{"compound": "surface reaction SiH_ad → H_ad + Si_ad on Mo(110) in the presence of 10.7 preadsorbed F per nm²", "system": "1.12 nm² cell", "method": "rev-vdW-DF2", "remark": "this method missed its lab check on clean surfaces' barriers; the layer has a lower arrangement that the search missed; the layer rearranges into a higher form than its reference, and a lower one may exist; the saddle is mainly another motion than the bond's breaking", "energy of the transition state less that on the clean surface, both relative to the gas [eV]": 0.28}
{"compound": "reaction Ru(EtCp)2* → Ru(EtCp)* + (EtCp)* on Ru(0001) precovered with 7.5 O per nm²", "system": "1.59 nm² cell", "method": "rev-vdW-DF2", "remark": "this method missed its lab check on clean surfaces' barriers; the clean surface's value is doubtful; DFT didn't follow the whole path", "energy of the transition state less that on the clean surface, both relative to the gas [eV]": 0.24}
{"compound": "the reaction C2H2* → 2 CH* on Rh(111) precovered with 6.0 CO per nm²", "system": "1.01 nm² cell", "method": "rev-vdW-DF2", "remark": "this method missed its lab check on clean surfaces' barriers; the clean surface's value is doubtful", "energy of the transition state less that on the clean surface, both relative to the gas [eV]": 0.05}
{"compound": "reaction Cu(acac)2* → Cu(CH3C(O)CHC(CH2)O)(acac)* + H* on Al-terminated θ-CuAl2(001) precovered with 3.8 CH3 per nm²", "system": "1.83 nm² cell, acac: acetylacetonate", "method": "RPBE//rev-vdW-DF2", "remark": "the surface itself rearranges; the search may have missed a lower arrangement of the layer; the clean surface's value is doubtful", "energy of the transition state less that on the clean surface, both relative to the gas [eV]": 1.34}
{"compound": "the reaction AlH3(N(CH3)3)* → AlH3* + N(CH3)3* on Ir(111) precovered with 11.6 Al per nm²", "system": "1.03 nm² cell", "method": "RPBE//rev-vdW-DF2", "remark": "the barrier may be too high, as the path starts above the reactants' lowest state; the saddle has no imaginary mode on a rigid slab; the search may have missed a lower arrangement of the layer; the clean surface's value is doubtful", "energy of the transition state less that on the clean surface, both relative to the gas [eV]": 1.64}
{"compound": "the reaction Ni(tmeda)Cl2* → Ni(CH3N(CH3)CH2CHN(CH3)CH3)Cl2* + H* on Al/Ni-terminated NiAl(110) precovered with 12.2 Al per nm²", "system": "1.64 nm² cell, tmeda: tetramethylethylenediamine", "method": "RPBE//rev-vdW-DF2", "remark": "the surface itself rearranges; only an estimate, as no saddle converged; may be bound too weakly, as this method favours another spin; it binds differently on the clean surface", "energy of the transition state less that on the clean surface, both relative to the gas [eV]": -2.11}
{"compound": "SiH₃CH₃* → SiH₂CH₃* + H* on F-precovered, Si-terminated tetragonal MoSi₂(112) (14.5 F/nm²)", "system": "1.24 nm² cell", "method": "rev-vdW-DF2", "remark": "this method missed its lab check on clean surfaces' barriers; the layer has a lower arrangement that the search missed; the surface itself rearranges; the layer rearranges into a higher form than its reference, and a lower one may exist; may include a further rebuilding of the surface; it binds differently on the clean surface", "energy of the transition state less that on the clean surface, both relative to the gas [eV]": 0.52}
{"compound": "elementary reaction Si₃H₈* → SiH₃SiH₂SiH₂* + H* on the Si-terminated (111) surface of C54-phase TiSi₂ at a preadsorbed Cl coverage of 10.3 nm⁻²", "system": "1.36 nm² cell", "method": "rev-vdW-DF2", "remark": "this method missed its lab check on clean surfaces' barriers; the layer has a lower arrangement that the search missed; the surface itself rearranges; counts from the reactant's rearranged layer; the top may be too high, as its layer is in a higher form than the reactant's; may include a further rebuilding of the surface; it binds differently on the clean surface", "energy of the transition state less that on the clean surface, both relative to the gas [eV]": 2.24}
{"compound": "reaction Al(CH3)3* → Al(CH3)2* + CH3* on Al-terminated RuAl(100) precovered with 2.5 acac per nm²", "system": "1.61 nm² cell, acac: acetylacetonate", "method": "optB88-vdW//rev-vdW-DF2", "remark": "the same calculation in rev-vdW-DF2 missed its lab check on clean surfaces' barriers; it binds differently on the clean surface; the clean surface's cell may differ in width", "energy of the transition state less that on the clean surface, both relative to the gas [eV]": 0.42}